DFT results

Q: What does r²SCAN and r²SCAN+rVV10 give for cubic GeAs4Se8 (No. 216) (remark: signs depend on the cell's orientation)?
A: The electro-optical coefficient r41 is 2.39 pm/V.

Task: estimate the r²SCAN and r²SCAN+rVV10 result for Si2SeS3 (Cm) (remark: signs depend on the cell's orientation).
Answer: electro-optical coefficient r11 -0.40 pm/V, electro-optical coefficient r33 -0.31 pm/V, electro-optical coefficient r13 -0.18 pm/V, electro-optical coefficient r23 -0.09 pm/V, electro-optical coefficient r53 0.06 pm/V and electro-optical coefficient r62 -0.04 pm/V

Q: What does r²SCAN give for monoclinic AgZnAsS3 (No. 9) (remark: signs depend on the cell's orientation)?
A: The electro-optical coefficient r23 is 0.51 pm/V, the electro-optical coefficient r53 is -0.50 pm/V, the electro-optical coefficient r51 is -0.10 pm/V and the electro-optical coefficient r13 is -0.07 pm/V.

Task: estimate the r²SCAN result for orthorhombic Ba2BiVO6 (No. 36) (remark: signs depend on the cell's orientation).
Answer: electro-optical coefficient r13 2.17 pm/V, electro-optical coefficient r42 1.83 pm/V, electro-optical coefficient r23 1.45 pm/V, electro-optical coefficient r51 1.18 pm/V and electro-optical coefficient r33 0.04 pm/V

Task: estimate the r²SCAN result for tetragonal Y2Be2SiO7 (No. 113) (remark: signs depend on the cell's orientation).
Answer: electro-optical coefficient r41 -0.42 pm/V and electro-optical coefficient r63 -0.23 pm/V

Q: What does r²SCAN give for monoclinic LaZrF7 (No. 4) (remark: signs depend on the cell's orientation)?
A: The electro-optical coefficient r22 is -0.49 pm/V, the electro-optical coefficient r32 is -0.31 pm/V, the electro-optical coefficient r52 is -0.22 pm/V, the electro-optical coefficient r43 is -0.20 pm/V, the electro-optical coefficient r61 is -0.14 pm/V and the electro-optical coefficient r63 is -0.04 pm/V.

Task: estimate the r²SCAN result for monoclinic Mg2(AsO4)F (No. 9) (remark: signs depend on the cell's orientation).
Answer: electro-optical coefficient r53 0.14 pm/V, electro-optical coefficient r62 -0.12 pm/V, electro-optical coefficient r51 0.08 pm/V and electro-optical coefficient r42 -0.03 pm/V

Q: What does r²SCAN give for rhombohedral Ga3O3(AsO4) (No. 160) (remark: signs depend on the cell's orientation)?
A: The electro-optical coefficient r22 is 1.48 pm/V, the electro-optical coefficient r13 is 1.35 pm/V, the electro-optical coefficient r51 is 0.78 pm/V and the electro-optical coefficient r33 is 0.41 pm/V.

Task: estimate the r²SCAN result for monoclinic Cu2SiS3 (remark: signs depend on the cell's orientation).
Answer: electro-optical coefficient r51 -0.97 pm/V, electro-optical coefficient r13 -0.81 pm/V, electro-optical coefficient r33 -0.64 pm/V and electro-optical coefficient r53 0.30 pm/V

Q: What does r²SCAN and r²SCAN+rVV10 give for MgZnTe2 (I-42d) (remark: signs depend on the cell's orientation)?
A: The electro-optical coefficient r41 is -2.67 pm/V and the electro-optical coefficient r63 is -2.62 pm/V.

Q: What does r²SCAN give for triclinic La4Bi2O9 (No. 1) (remark: signs depend on the cell's orientation)?
A: The electro-optical coefficient r11 is -5.55 pm/V, the electro-optical coefficient r22 is -3.35 pm/V, the electro-optical coefficient r52 is 3.06 pm/V, the electro-optical coefficient r41 is 2.80 pm/V, the electro-optical coefficient r21 is -2.52 pm/V and the electro-optical coefficient r61 is -2.46 pm/V.

Q: What does r²SCAN give for tetragonal ZnAlBS4 (No. 82) (remark: signs depend on the cell's orientation)?
A: The electro-optical coefficient r41 is 1.60 pm/V, the electro-optical coefficient r63 is 0.83 pm/V, the electro-optical coefficient r51 is 0.19 pm/V and the electro-optical coefficient r13 is -0.01 pm/V.

Q: What does r²SCAN and r²SCAN+rVV10 give for hexagonal Mo2SeS3 (No. 187) (remark: signs depend on the cell's orientation)?
A: The electro-optical coefficient r22 is -0.06 pm/V.

Task: estimate the r²SCAN and r²SCAN+rVV10 result for tetragonal AgAlSe2 (No. 115) (remark: signs depend on the cell's orientation).
Answer: electro-optical coefficient r51 1.03 pm/V and electro-optical coefficient r13 0.37 pm/V

Task: estimate the r²SCAN result for rhombohedral ScIn2AlO6 (No. 146) (remark: signs depend on the cell's orientation).
Answer: electro-optical coefficient r33 -3.62 pm/V, electro-optical coefficient r13 -1.85 pm/V, electro-optical coefficient r11 1.26 pm/V, electro-optical coefficient r51 0.06 pm/V, electro-optical coefficient r41 -0.03 pm/V and electro-optical coefficient r22 0.02 pm/V